ZnCd₃Te₄ in #221 was studied in PBEsol (remark: doubtful: the cell and its end members may not have kept one structure), where its formation energy referenced to the Fm3̄m phases of CdTe and ZnTe equals 22.30 meV/atom.
The (112̄0) facet of Al₂CS in #156 (8.6 Å thick) was studied in r²SCAN+D3(BJ) (remark: doubtful: it includes the strain energy of another functional's geometry), where its surface formation energy equals 1.40 J m⁻².